r²SCAN+rVV10 run on Cr2PdTe6 [P-31m, no. 162] finished: ΔH_f = -0.35 eV per atom
r²SCAN+U run on CrAg2F7 [C2/c, no. 15] finished: bulk modulus B = 62 GPa
r²SCAN+rVV10 run on SrLa2Bi9 [P4/mmm] finished: per-atom electron population of the occupied La(5d) states = 2.1, per-atom electron population of the occupied La(4f) states = 0.2, centroid of the occupied La 4f PDOS (E_F = 0) = -1.12 eV, per-atom electron population of the occupied Bi(6s) states = 1.8, centroid of the occupied Bi 6s PDOS (E_F = 0) = -10.90 eV, per-atom electron population of the occupied Bi(6p) states = 3.3
r2SCAN meta-GGA run on Ti3Ge [Pmmn, no. 59] finished: unscreened intraband plasma energy = 2.43 eV, lowest of the three principal unscreened plasma energies = 2.18 eV, lowest bulk plasmon energy = 18.17 eV, solar-weighted absorptance of an optically thick sample = 43 %, luminous transmittance of a 10 nm thick film = 21 %, hyperbolic bandwidth = 0.00 eV
r2SCAN meta-GGA run on IrTi2 [I4/mmm, no. 139] finished: interband contribution to ε_2 at 3 eV = 18, interband contribution to ε_2 at 5 eV = 13
r²SCAN+rVV10 run on RbPmTe2 [R-3m] finished: EFG tensor eigenvalue V_zz for Rb = -2.97 ×10²¹ V/m², electric field gradient asymmetry η at the rubidium nucleus = 0.00, Rb NQCC (absolute value) = 9.60 MHz, highest ν_NQR(Rb) = 4.80 MHz, EFG tensor eigenvalue V_zz for Te = -0.138 ×10²¹ V/m², electric field gradient asymmetry η at the tellurium nucleus = 0.00
HSE06 hybrid DFT run on Bi2Sr4O [I4mm, no. 107] finished: calculated energy band gap = 1.43 eV
r2SCAN meta-GGA run on niobium(IV) oxide (NbO2) [Pbca, no. 61] finished: avg. Bader charge (Nb) = 2.50 e, avg. Bader charge (O) = -1.25 e
r²SCAN+U+rVV10 run on WTl2OCl5 [I4mm, no. 107] finished: net spin moment = 0.00 μB/atom
r²SCAN+rVV10 run on Pu2ScCs3Se6 [C2/m, no. 12] finished: first-neighbor distance r(Sc–Se) = 2.77 angstrom, first-neighbor distance r(Pu–Se) = 2.93 angstrom, first-neighbor distance r(Cs–Se) = 3.54 angstrom
r2SCAN meta-GGA run on Zn2Rh4HfGe [P4/mmm, no. 123] finished: CIE 1976 lightness = 77, color coordinate a* = -4, b* value = 1, C* (CIELAB color) = 5
r2SCAN meta-GGA run on Pt2Ba5Ge [I4/mcm, no. 140] finished: μ_0M_s = 0.019 T, degree of spin polarisation at the Fermi energy = -13 %